Computed values

## Si3N4 on the polar faces of Al0.25Ga0.75N, N atom (bonded to 1 H at 1.02 Å, 1 Al at 1.92 Å and 2 Ga at 1.94 to 1.97 Å; 3.5 Å from the defect's centre; 0.8 Å into the Al0.25Ga0.75N from the interface at the N face (000-1) of Al0.25Ga0.75N) at an N vacancy (charge +3; 2.3 Å into the amorphous Si3N4 from the interface at the N face (000-1) of Al0.25Ga0.75N) in a stack
r2SCAN ΔSCF on HSE06 geometries results
remark: atoms' shifts narrowly missed their lab check; one small model of the interface; includes a wider rearrangement of the stack
core-level N 1s binding-energy shift (relative to the mean line inside the Al0.25Ga0.75N without the defect): 1.71 eV

## the reaction HCOOH* → HCO* + OH* on Mo(110) precovered with 5.3 Br per nm², 1.12 nm² cell
r2SCAN+rVV10//rev-vdW-DF2 results
remark: the same calculation in rev-vdW-DF2 missed its lab check on clean surfaces' barriers; the layer rearranges into a higher form than its reference, and a lower one may exist; any barrier to entering the layer is left out
energy of the transition state relative to the gas-phase reactant: -1.02 eV

## the gas-phase ion-pair formation e⁻ + CoO(OH) → Co(OH)⁺ + O⁻ + e⁻
r2SCAN-D4//ωB97X-D3(BJ) results
remark: not checked against measurements
thermochemical threshold energy at 0 K: 11.52 eV

## gas-phase reaction P(NEtMe)3 + H2O → P(NEtMe)2(OH) + HNEtMe
transition-state theory on PBE0-D3(BJ) results
remark: not checked against measurements; the barrier from the reactants' complex may be much higher
log10 of the rate per molecule in s⁻¹ under 100 Pa of the co-reactant (200 °C): -12.8
log10 of the rate per molecule in s⁻¹ under 100 Pa of the co-reactant (300 °C): -10.3
log10 of the rate per molecule in s⁻¹ under 100 Pa of the co-reactant (400 °C): -8.5

## MgO, La-for-Mg substitution, [defect] = 1×10²⁰ cm⁻³, q = +1, ignoring scattering from mobile carriers
r2SCAN + T-matrix and Boltzmann transport results
remark: this method missed its lab check on dopants that give free carriers; the defect's scattering is probably a little low
mean phonon-defect scattering rate from the force-constant change alone (2 THz): 0.37 ns⁻¹
mean phonon-defect scattering rate from the force-constant change alone (3 THz): 2.5 ns⁻¹
mean phonon-defect scattering rate from the force-constant change alone (4 THz): 11 ns⁻¹
mean phonon-defect scattering rate from the force-constant change alone (6 THz): 160 ns⁻¹
mean phonon-defect scattering rate from the force-constant change alone (8 THz): 180 ns⁻¹
mean phonon-defect scattering rate from the force-constant change alone (12 THz): 240 ns⁻¹

## the product complex of the gas-phase reaction Si(CH3)2(N(CH3)2)2 + Si(NH2)(OSiH3)3 → Si(CH3)2(N(CH3)2)(NHSi(OSiH3)3) + HN(CH3)2, singlet; second reactant: a molecular model of an amino group on oxide; surface modeled: silicon oxynitride
ωB97X-D3(BJ) results
entropy at 298 K and 1 bar relative to the separated reactants: -213.3 J/(mol K)
total Hirshfeld charge on the first reactant's atoms: 0.18 e

## the gas-phase insertion PtCl2(CO)2 + SiF2 → Pt(SiClF2)Cl(CO)2
ωB97M-V//ωB97X-D3(BJ) results
remark: this method missed its lab check on activation energies; a lower saddle may exist
activation enthalpy at 298 K (from separated reactants, singlet path): -4.3 kJ/mol

## Ga2O3 in the amorphous state, one He atom, lowest-energy site in one cell, centered 2.3 Å from the nearest atom of the pristine glass, shortest contact He–O 2.38 Å
rev-vdW-DF2 on r2SCAN+rVV10 geometries results
remark: not checked against measurements; a learned potential made the glass
solution energy (from the free gas, negative if bound): 0.28 eV

## reaction step Ta(NH)F4(ad) → Ta(HF)NF3(ad) over ε-TaN(10-11) with nitrogen termination
harmonic transition-state theory on r2SCAN+rVV10//rev-vdW-DF2 results
remark: the same calculation in rev-vdW-DF2 missed its lab check on barriers
log10 of the forward rate constant in s⁻¹ (200 °C): -4.4
log10 of the forward rate constant in s⁻¹ (300 °C): -1.2
log10 of the forward rate constant in s⁻¹ (400 °C): 1.1
log10 of the backward rate constant in s⁻¹ (300 °C): 8.6

## gaseous Rh(MeCp)(C4H6)⁻, doublet, rearranged, anion of: (butadiene)(methylcyclopentadienyl)rhodium
ωB97X-D3(BJ) results
remark: the ion is at best metastable
Hirshfeld charge on the Rh atom: 0.19 e
Hirshfeld spin population on the Rh atom: 0.81

## Ti2AlC [P63/mmc, #194], H hopping between interstitial positions, (001) in-plane diffusion, highest-lying saddle configuration, hydrogen neighboured by 1 Al and 2 Ti
DFT-r2SCAN results
remark: rough, from a coarse k-mesh
relaxation volume: -0.1 Å³

## gaseous HfBr4, name: hafnium tetrabromide
binary-encounter-Bethe (BEB) theory on Hartree-Fock orbitals with an ωB97M-V threshold results
remark: not checked against measurements; Hartree-Fock's electronic state may differ from DFT's
total electron-impact ionization cross section at 100 eV: 17.6 Å²
total electron-impact ionization cross section at 200 eV: 13.3 Å²
total electron-impact ionization cross section at 500 eV: 7.50 Å²
total electron-impact ionization cross section at 1000 eV: 4.48 Å²